First-principles data

| formula | case | method | remark | log10 A (s⁻¹), reaction from the adsorbed state, 250 °C | base-10 logarithm of the unimolecular rate constant from the adsorbed state in s⁻¹ at 250 °C |
|---|---|---|---|---|---|
| (0001) facet of wurtzite-type ZnO bearing 5.6 bridging hydroxyl (OH) groups per square nanometer | reaction O-H* + MoCl5 → O-MoCl4* + HCl, 1.08 nm² supercell, gas pressure 10 Pa | transition-state theory on r2SCAN+rVV10 | this method missed its lab check on sticking probabilities; a higher saddle may lie on the way; includes a rearrangement of the surface; the polar slab has an unscreened field; the saddle may be that of another motion; with estimated vibrations | 13.2 | -2.2 |
| low-cristobalite SiO2(101) carrying 4.9 surface-bound Cl per nm² | reaction MoOCl4 → MoOCl3* + Cl* (opening one of the surface's Si-O bonds), 1.63 nm² supercell, gas pressure 10 Pa | transition-state theory on r2SCAN+rVV10 | this method missed its lab check on sticking probabilities; a lower path may exist; with estimated vibrations | 11.4 | -21.8 |